AlNi$_6$Zr (space group P4/mmm), copper-on-nickel substitution (Cu$_{\mathrm{Ni}}$) (next to 4 Al and 8 Ni), substitution level 1/24 | r²SCAN | density of states within about 0.4 eV of the Fermi level 0.612 states/eV per atom
Cu$_4$La$_3$P$_4$ (space group Immm), neutral interstitial oxygen atom (O$_{\mathrm{i}}$), 33-atom simulation cell | r²SCAN | density of states within about 0.4 eV of the Fermi level 0.315 states/eV per atom
Y$_4$SiSeS$_2$ (space group P2/m) | MVS | density of states within about 0.4 eV of the Fermi level 0.311 states/eV per atom
AgNiLa$_2$ (space group P2$_1$/m) | r²SCAN+SOC | density of states within about 0.4 eV of the Fermi level 0.830 states/eV per atom
Zn$_2$La$_{13}$ (space group P-1), neutral zinc vacancy (V$_{\mathrm{Zn}}$), 30-atom simulation cell | r²SCAN+D4 | density of states within about 0.4 eV of the Fermi level 1.355 states/eV per atom
AlCuAg$_2$ (space group P2/m), neutral copper vacancy (V$_{\mathrm{Cu}}$), 32-atom simulation cell | r²SCAN+SOC | density of states within about 0.4 eV of the Fermi level 0.269 states/eV per atom
In$_3$PdRh$_2$Mg$_3$ (space group P-62m), neutral antisite palladium on the indium sublattice (Pd$_{\mathrm{In}}$), 27-atom simulation cell | LDA | density of states within about 0.4 eV of the Fermi level 0.470 states/eV per atom
Heusler GaIr$_2$Mn, chromium-on-manganese substitution (Cr$_{\mathrm{Mn}}$), substitution level 1/8 | GGA-PBEsol | density of states within about 0.4 eV of the Fermi level 0.525 states/eV per atom | spin polarisation near the Fermi level 87.25 % | net spin moment of the cell 31.19 μB | largest spin moment on one atom 3.427 μB
AlCu$_4$WTi$_2$ (space group P2$_1$/m) | r²SCAN | density of states within about 0.4 eV of the Fermi level 0.609 states/eV per atom
Cu$_3$AuCa$_2$Ge$_4$ (space group P-4m2), neutral calcium vacancy (V$_{\mathrm{Ca}}$), 30-atom simulation cell | LDA | density of states within about 0.4 eV of the Fermi level 0.425 states/eV per atom
Nb$_2$PdS$_6$ (space group C2/m), nitrogen-on-sulfur substitution (N$_{\mathrm{S}}$) (site 1 of 3), substitution level 1/18 | rVV10 | density of states within about 0.4 eV of the Fermi level 0.245 states/eV per atom
AlMoTi$_2$C$_2$ (space group P6$_3$mc), neutral aluminum vacancy (V$_{\mathrm{Al}}$), 48-atom simulation cell | N12 | density of states within about 0.4 eV of the Fermi level 0.442 states/eV per atom
AlZn$_4$Cu$_3$Y$_2$ (space group P-4m2), neutral antisite aluminum on the yttrium sublattice (Al$_{\mathrm{Y}}$), 40-atom simulation cell | r²SCAN+SOC | density of states within about 0.4 eV of the Fermi level 0.469 states/eV per atom
Ag$_3$MgCa$_4$ (space group P4/mmm) | vdW-DF2 | density of states within about 0.4 eV of the Fermi level 0.757 states/eV per atom
RuHf$_6$S (space group P-1) | r²SCAN | density of states within about 0.4 eV of the Fermi level 0.574 states/eV per atom
Mo$_2$WNb (space group F-43m), titanium-on-tungsten substitution (Ti$_{\mathrm{W}}$), substitution level 1/8 | r²SCAN | density of states within about 0.4 eV of the Fermi level 0.530 states/eV per atom
Al$_4$NiRh$_3$ (space group P4/mmm) | r²SCAN | density of states within about 0.4 eV of the Fermi level 0.345 states/eV per atom
Zn$_2$Pd$_2$Ca (space group P4/mbm) | HSE12s | density of states within about 0.4 eV of the Fermi level 0.295 states/eV per atom
WHfSi (space group Pnma), chromium-on-tungsten substitution (Cr$_{\mathrm{W}}$), substitution level 1/8 | GGA-PBEsol | density of states within about 0.4 eV of the Fermi level 0.442 states/eV per atom
MgLaZn2In (space group I-4m2), neutral La-on-In antisite, 25-atom cell | optB88-vdW | density of states within about 0.4 eV of the Fermi level 0.558 states/eV per atom
AuSn3Te4 (space group R3m) | LDA | density of states within about 0.4 eV of the Fermi level 0.387 states/eV per atom
Rh$_6$HfSi$_4$ (space group P-6m2) | LDA | density of states within about 0.4 eV of the Fermi level 0.411 states/eV per atom
D03 trimanganese silicide, iridium-on-manganese substitution (Ir$_{\mathrm{Mn}}$) (next to 8 Mn), 16.7% Ir doping | LDA | density of states within about 0.4 eV of the Fermi level 1.121 states/eV per atom | spin polarisation near the Fermi level 3.78 % | net spin moment of the cell 5.71 μB | largest spin moment on one atom 1.289 μB
IrFeV$_6$ (space group Pm-3), neutral interstitial nitrogen atom (N$_{\mathrm{i}}$), 32-atom simulation cell | HSE | density of states within about 0.4 eV of the Fermi level 0.476 states/eV per atom